rev-vdW-DF2 with spin-orbit coupling run on bilayer of α-In2Se3-type Ga2Se3 (fourfold side down) in AbBcA CbBaC stacking, sites lettered from the bottom, anions in capitals (remark: not checked against measurements; rough, as the gap is nearly or fully closed) finished: VBM with respect to the top-side vacuum level (at 0.29 of the way from Γ to M) = -6.161 eV, contribution of layer 1 from the bottom to the valence band maximum = 0.00 %, contribution of layer 2 from the bottom to the valence band maximum = 100 %, energy of the conduction band bottom at the zone centre with the top-side vacuum level set to zero = -6.132 eV, layer 1 character of the conduction-band minimum (bottom layer = 1) = 88 %, layer 2 character of the conduction-band minimum (bottom layer = 1) = 12 %
LDA run on 3-layer WSe2 nanosheet with AbA–BcB–CbC interlayer registry, sites lettered from the bottom, anions in capitals (remark: not checked against measurements) finished: valence band edge referenced to the upper vacuum level = -5.130 eV, energy of the conduction band bottom with the top-side vacuum level set to zero = -4.048 eV
r²SCAN+rVV10 run on 5-layer stack of BN in Ab Bc Ab Ba Ac stacking, sites lettered from the bottom, anions in capitals (remark: not checked against measurements) finished: E_VBM(K) − E_vac (top side) = -5.977 eV, contribution of layer 1 from the bottom to the valence band maximum = 98 %, contribution of layer 2 from the bottom to the valence band maximum = 0.00 %, contribution of layer 3 from the bottom to the valence band maximum = 2 %, contribution of layer 4 from the bottom to the valence band maximum = 0.00 %, contribution of layer 5 from the bottom to the valence band maximum = 0.00 %
rev-vdW-DF2 with spin-orbit coupling run on stack of α-In2Se3-type In2S3 (fourfold side up), α-In2Se3-type In2S3 (fourfold side up) and α-In2Se3-type In2S3 (fourfold side down) (bottom to top) in AcBbA BaCcB CaAbC stacking, sites lettered from the bottom, anions in capitals (remark: not checked against measurements; rough, as the gap is nearly or fully closed) finished: VBM with respect to the top-side vacuum level (at 0.29 of the way from Γ to M) = -6.174 eV, contribution of layer 1 from the bottom to the valence band maximum = 100 %, contribution of layer 2 from the bottom to the valence band maximum = 0.00 %, contribution of layer 3 from the bottom to the valence band maximum = 0.00 %, vacuum-aligned CBM at fractional position 0.07 along Γ→K (top-side vacuum reference) = -6.208 eV, layer 1 character of the conduction-band minimum (bottom layer = 1) = 90 %